| compound | space group | case | theory | remark | result |
|---|---|---|---|---|---|
| orthorhombic ordered Ta0.5Nb0.5Ni3 | Pmm2, #25 | under biaxial strain of +1.5% in the (100) plane, other dimensions fixed | PBE | - | electronic density of states near the Fermi level (within about 0.2 eV) 0.670 states/eV per atom; strain energy 7.990 meV per atom; avg. in-plane stress (+ = tension) 6.919 GPa |
| BCT-ZnO | - | - | LDA | - | lowest zone-center optical phonon frequency (negative if imaginary) 47.88 cm^-1 |
| monoclinic Ga2Al2PAs3 | Cm, #8 | - | r2SCAN+D3(BJ) | doubtful: it includes the strain energy of another functional's geometry | formation energy -0.5 eV atom⁻¹ |
| orthorhombic Pd2MnPt3Ni2 | Cmmm, #65 | - | PET-OMat-S (machine-learned potential) | - | lowest zone-center optical phonon frequency (negative if imaginary) 58.77 cm^-1 |
| half-Heusler ThNiSn | - | - | PBEsol | doubtful: the gap is so narrow that the bands may be inverted | harmonic average of the effective mass of holes over crystal directions 0.321 m_e |
| GeSiO4 | Cc | +0.8% biaxial strain in the (001) plane | PBE | - | strain energy 0.290 meV per atom; avg. in-plane stress (+ = tension) 0.571 GPa |
| Ga5AsSb4 | Imm2 | - | SevenNet-0+D3(BJ) (machine-learned potential) | - | formation energy -0.1 eV atom⁻¹ |
| tetragonal B2NAs | P-4m2, #115 | - | PBEsol | - | single-crystal elastic constant C44 198.0 GPa; Voigt-Reuss-Hill Poisson ratio ν_VRH 0.172; empirically predicted hardness HV 26.18 GPa; polycrystalline longitudinal sound velocity 9.495 km/s; isotropic aggregate VS 5.977 km/s; Debye temperature derived from elastic moduli 926.2 K |
| cubic BaCaYAsO6 | F-43m, #216 | - | PW91 | - | computed bandgap energy 3.2 eV |
| Sr2Cl2BrI | R3m | +2.4% biaxial strain in the (0001) plane | PBE | - | lattice strain Δd/d0 of the (0001) planes -4.103 % |
| tetragonal SnTiO4 | I4_1md, #109 | - | PBE | - | volume per atom 12 Å3/atom |
| orthorhombic LaNi2In4 | Pnma, #62 | - | PBE | - | maximum local spin moment 0.000 μ_B |